DFT results

* MgZn$_3$I$_8$ (P$\bar{3}$m1, trigonal): rev-vdW-DF2 mass density 5.257 g/cm^3, nearest-neighbor distance averaged over all atoms 2.866 Å, lattice parameter a 8.161 Å, unit cell dimension c 6.768 Å, average nearest-neighbor distance around Mg (CN = 6) 2.904 Å, average nearest-neighbor distance around Zn (CN = 6) 2.864 Å